DFT results

Task: estimate the DFT-HSE06 result for the (110) surface of Al2GeSe (I-42d) (4.1 Å film).
Answer: conduction band minimum below the vacuum level 3.57 eV

Task: estimate the DFT-HSE06 result for a (11-20) slab of rhombohedral ZnReF6 (R-3, #148) (7.8 Å film).
Answer: conduction band minimum below the vacuum level 4.42 eV

Q: What does DFT (LDA) give for a (0001) slab of rhombohedral AgSnCl3 (R-3, #148) (12.0 Å film)?
A: The conduction band minimum below the vacuum level is 4.15 eV.

Task: estimate the r2SCAN+D4 result for the (100) surface of CdZn4S4Se (I-4m2) (3.9 Å film).
Answer: conduction band minimum below the vacuum level 3.27 eV

Task: estimate the PBEsol+D3(BJ) result for a (100) slab of orthorhombic KP (potassium monophosphide) (P212121, #19) (9.0 Å film).
Answer: conduction band minimum below the vacuum level 2.35 eV

Task: estimate the DFT-r2SCAN result for a (010) slab of orthorhombic RbVO3 (rubidium metavanadate) (Pbcm, #57) (17.0 Å film).
Answer: conduction band minimum below the vacuum level 3.32 eV

Task: estimate the DFT-HSE06 result for the (010) surface of Sr3SSe2 (Immm) (9.2 Å film).
Answer: conduction band minimum below the vacuum level 1.73 eV

Task: estimate the N12-SX result for a sheet of triclinic ordered ReS1.5Se0.5 (P-1, #2) (1 layer).
Answer: conduction band minimum below the vacuum level 4.21 eV

Task: estimate the r2SCAN+D3(BJ) result for a sheet of LaAt3 (Cmcm) (2 layers).
Answer: conduction band minimum below the vacuum level 3.66 eV

Task: estimate the DFT-HSE06 result for the (010) surface of NaLiZnSe2 (C2/m) (6.1 Å film).
Answer: conduction band minimum below the vacuum level 3.11 eV

Q: What does DFT-r2SCAN give for a (100) slab of tetragonal Sr4Sb2O (I4mm, #107) (4.9 Å film)?
A: The conduction band minimum below the vacuum level is 1.53 eV.

Task: estimate the DFT-HSE06 result for a (010) slab of orthorhombic ZnGaNO (Pmc21, #26) (11.2 Å film).
Answer: conduction band minimum below the vacuum level 4.05 eV

Q: What does DFT-PBEsol give for a (010) slab of orthorhombic BaNiF4 (barium nickel fluoride) (Cmc21, #36) (7.2 Å film)?
A: The conduction band minimum below the vacuum level is 5.15 eV.

Q: What does DFT-HSE06 give for the (010) surface of K2CdO2 (Pbcn) (6.1 Å film) (remark: doubtful: the cells may differ in a second way, such as a distortion that only some of them made, so their differences needn't come from the stated change)?
A: The conduction band minimum below the vacuum level is 1.69 eV.

Q: What does rMGGAC give for a (11-20) slab of hexagonal KBaSb (P63/mmc, #194) (11.9 Å film)?
A: The conduction band minimum below the vacuum level is 1.76 eV.

Q: What does DFT-HSE06 give for the (010) surface of MgZnS2 (Pnma) (3.7 Å film) (remark: doubtful: the cells may differ in a second way, such as a distortion that only some of them made, so their differences needn't come from the stated change)?
A: The conduction band minimum below the vacuum level is 2.82 eV.